Computed values

Crystal	Symmetry	System	Theory	Remark	Result
Ca2La4As3N2	I4/mmm	neutral O interstitial, 33-atom cell, from the pure elements	PBEsol	-	defect formation enthalpy ΔHf -2.88 eV
BaSb3	C2/m	bismuth-for-antimony substitution (3-fold site), 1 in 24	optB88-vdW	doubtful: it includes the strain energy of another functional's geometry	substitutional energy 0.10 eV
Hf2Zr2SSe7	P3m1	As substituting for Se (site 2 of 7), 1 in 28	r2SCAN	doubtful: it includes the strain energy of another functional's geometry	substitutional energy 2.43 eV
silver antimony sulfide (AgSbS2)	Pnma	-	PBEsol	without LO-TO splitting	top zone-centre optical mode 327 cm-1